## tetragonal ZrPbO4 (I4_1/a, no. 88)
DFT (r2SCAN) results
Fröhlich polaron constant α of conduction electrons: 2.05
conduction-band polaron binding energy: 89 meV
polaron effective mass m*p (electron): 0.63 m₀
hole Fröhlich coupling constant: 6.60
average ħω_LO: 42 meV